Computed values

Calculations on a dangling bond on twofold Si-coordinated N with H added near the Si$_3$N$_4$/Si(001) interface (d$_{int}$ = 0.4 Å (in a-Si$_3$N$_4$, from interface #1)) with DFT-r2SCAN (remark: one site in one model; the defect moves or rebonds away from this site; a lower structure may be missing; not checked against measurements) yield a binding energy (positive if bound) relative to interstitial H 4.3 Å into the amorphous Si3N4 (Fermi level at the VBM of Si) of 0.65 eV, a binding energy (positive if bound) relative to interstitial H 4.3 Å into the amorphous Si3N4 (Fermi level at mid-gap of Si) of 0.99 eV and a binding energy (positive if bound) relative to interstitial H 4.3 Å into the amorphous Si3N4 (Fermi level at the CBM of Si) of 0.99 eV.